{"compound": "orthorhombic MnFe₂Pt₄Ni₄", "space_group": "Immm, #71", "method": "optPBE-vdW", "N(E) within ~0.4 eV of E_F [states/eV per atom]": 1.117, "spin polarisation near the Fermi level [%]": -27.94, "maximum atom-resolved spin moment [μ_B]": 3.437}
{"compound": "orthorhombic In₂Al₂NAs₃", "space_group": "Amm2, #38", "method": "DFT-LDA", "N(E) within ~0.4 eV of E_F [states/eV per atom]": 0.186}
{"compound": "tetragonal MgSc₂Ge₂", "space_group": "P4/mbm, #127", "method": "r²SCAN+SOC", "N(E) within ~0.4 eV of E_F [states/eV per atom]": 0.324}
{"compound": "Hf19TiN8", "space_group": "P1", "method": "DFT (PBEsol)", "N(E) within ~0.4 eV of E_F [states/eV per atom]": 0.587}
{"compound": "antiperovskite Ni₃ZnC", "method": "TM", "N(E) within ~0.4 eV of E_F [states/eV per atom]": 0.705}
{"compound": "tetragonal Sr₂Mg₄SnGe₃", "space_group": "P4̄m2, #115", "method": "BEEF-vdW", "N(E) within ~0.4 eV of E_F [states/eV per atom]": 0.222}
{"compound": "rhombohedral AgNiPd₃Sn", "space_group": "R3m, #160", "method": "DFT (r2SCAN)", "N(E) within ~0.4 eV of E_F [states/eV per atom]": 0.739}
{"compound": "tetragonal U₂Co₂Sn", "space_group": "P4/mbm, #127", "method": "DFT (PBEsol)", "N(E) within ~0.4 eV of E_F [states/eV per atom]": 2.039, "spin polarisation near the Fermi level [%]": 36.52, "maximum atom-resolved spin moment [μ_B]": 0.652}
{"compound": "rhombohedral HfTi₆Sn₄", "space_group": "R3̄m, #166", "method": "DFT (r2SCAN)", "N(E) within ~0.4 eV of E_F [states/eV per atom]": 0.962}
{"compound": "monoclinic ordered Ge₀.₅Si₆.₅C", "space_group": "Cm, #8", "system": "neutral Si vacancy (site 3 of 10), 32 atoms/cell", "method": "vdW-DF-C09", "N(E) within ~0.4 eV of E_F [states/eV per atom]": 0.152}
{"compound": "orthorhombic RuCo₄NiCu₂", "space_group": "Immm, #71", "method": "DFT (r2SCAN)", "N(E) within ~0.4 eV of E_F [states/eV per atom]": 0.866, "spin polarisation near the Fermi level [%]": -54.00, "maximum atom-resolved spin moment [μ_B]": 1.980}
{"compound": "orthorhombic Y₆Rh₅Ga", "space_group": "Immm, #71", "method": "vdW-DF-C09", "N(E) within ~0.4 eV of E_F [states/eV per atom]": 0.564}
{"compound": "orthorhombic Hf₂ZrCo₄Si₄", "space_group": "Immm, #71", "system": "neutral Si-on-Co antisite defect, 33 atoms/cell", "method": "vdW-DF-cx", "N(E) within ~0.4 eV of E_F [states/eV per atom]": 0.563}
{"compound": "tetragonal Y₂GaSi₂", "space_group": "P4/mbm, #127", "system": "neutral H interstitial, 30 atoms/cell", "method": "r²SCAN+SOC", "N(E) within ~0.4 eV of E_F [states/eV per atom]": 0.341}
{"compound": "monoclinic MgLa₂MoO₆", "space_group": "C2/m, #12", "method": "HSEsol", "N(E) within ~0.4 eV of E_F [states/eV per atom]": 0.003, "maximum atom-resolved spin moment [μ_B]": 1.161}
{"compound": "rhombohedral Mg₃VRh₄", "space_group": "R3̄m, #166", "system": "Au-for-Rh substitution (next to 7 Mg, 6 Rh and 1 V), 1 out of 16", "method": "hybrid DFT (HSE06)", "N(E) within ~0.4 eV of E_F [states/eV per atom]": 0.315}